- tetragonal hafnium oxide (HfO2) [P4_2/nmc, No. 137], (100) surface, slab thickness = 5.3 Å: DFT (PBEsol) E_surf 1.90 J/m²
- Ta3NbO10 [Pm], N substituting for O (site 8 of 10), 10% N: r2SCANh (remark: doubtful) computed largest gap near E_F 1.288 eV, net spin magnetisation per cell 1 μ_B, maximum local spin moment 0.571 μ_B